Q: What does LDA give for a two-dimensional crystal of monoclinic WReS₂Te₂ (space group Pm) (1L)?
A: The electronic density of states near the Fermi level (within about 0.2 eV) is 0.407 states/eV per atom.

Q: What does PW91 give for hexagonal tungsten phosphide (space group P6̄m2)?
A: The electronic density of states near the Fermi level (within about 0.2 eV) is 0.376 states/eV per atom and the Fermi velocity averaged over the Fermi surface is 6.889 10⁵ m/s.

Q: What does rev-vdW-DF2 give for a sheet of MoReS4 (space group Pmma) (1 layer)?
A: The electronic density of states near the Fermi level (within about 0.2 eV) is 0.533 states/eV per atom.

Task: estimate the MS2 result for a slab model of the (110) surface of NiZn intermetallic (≈8 Å thick, Zn → Hg substitution at the outermost Zn sites).
Answer: electronic density of states near the Fermi level (within about 0.2 eV) 0.635 states/eV per atom

Q: What does revPBE+D3(BJ) give for a two-dimensional crystal of rhombohedral La₂TeI₂ (space group R3̄m) (1L)?
A: The electronic density of states near the Fermi level (within about 0.2 eV) is 0.476 states/eV per atom.

Task: estimate the PBEsol result for orthorhombic titanium iridium oxide TiIrO₄(010) (space group Cmmm) (12.9 Å thick layer).
Answer: electronic density of states near the Fermi level (within about 0.2 eV) 0.482 states/eV per atom

Task: estimate the PBEsol result for HfTiN (space group Pmn21).
Answer: electronic density of states near the Fermi level (within about 0.2 eV) 0.454 states/eV per atom

Q: What does LDA give for rocksalt titanium nitride(001) (4.3 Å thick layer)?
A: The electronic density of states near the Fermi level (within about 0.2 eV) is 0.571 states/eV per atom.

Q: What does LDA give for a slab model of the (101) surface of Th₂Cu intermetallic (with a thickness of about 9 Å)?
A: The electronic density of states near the Fermi level (within about 0.2 eV) is 1.367 states/eV per atom.

Task: estimate the PBE result for Ni2Cu3 (space group C2/m) (remark: doubtful).
Answer: electronic density of states near the Fermi level (within about 0.2 eV) 0.767 states/eV per atom

Task: estimate the LDA result for L11 NiCu (remark: doubtful).
Answer: electronic density of states near the Fermi level (within about 0.2 eV) 0.796 states/eV per atom

Task: estimate the PBEsol result for E-phase TiNiSi(001) (10.4 Å thick layer).
Answer: electronic density of states near the Fermi level (within about 0.2 eV) 0.826 states/eV per atom

Task: estimate the PBE result for tetragonal cobalt distannide (space group I4/mcm).
Answer: electronic density of states near the Fermi level (within about 0.2 eV) 0.484 states/eV per atom

Task: estimate the PBEsol result for orthorhombic MoGeSi(100) (space group Pnma) (6.2 Å thick layer).
Answer: electronic density of states near the Fermi level (within about 0.2 eV) 0.582 states/eV per atom

Task: estimate the PBE result for the (100) surface of W3Ge2Si4 (space group Fmm2) (6.9 Å film).
Answer: electronic density of states near the Fermi level (within about 0.2 eV) 0.697 states/eV per atom

Q: What does PBEsol give for the (11-20) surface of CoPtCu (space group P3m1) (6.6 Å film)?
A: The electronic density of states near the Fermi level (within about 0.2 eV) is 1.054 states/eV per atom, the near-E_F spin polarization is -56.21 % and the max. atomic spin moment m_s is 1.972 μB.